First-principles data

1. am-InGaZnO4, O atom (bonded to 1 Ga and 3 Zn; 3.43 Å from the defect) at interstitial H (charge -1; as H on metal; nearest metals Zn at 1.8 Å, In at 1.8 Å, In at 2.6 Å, In at 3.2 Å and Ga at 3.3 Å): r2SCAN (remark: such values missed their lab check; a learned potential made the glass; usually not the lowest form at this charge; includes a lasting rearrangement of the glass) C_Q (e²qQ/h) of ¹⁷O -3.32 MHz, EFG tensor asymmetry 0.32